Calculations on ordered Si0.125Ge0.875 in P-43m with Tersoff (force field) yield a V/N of 22.3 Å³/atom.
With DFT (PBE), we obtain for ordered Ti0.5Zr0.5O2 in Cmmm a V/N of 11.9 Å³/atom.
With PBE+D3(BJ), we obtain for HfSn2S6 in C2/m a V/N of 22.4 Å³/atom.
With PET-OMAD-S (machine-learned potential), we obtain for TaNbW2As8 in Cm a V/N of 17.2 Å³/atom.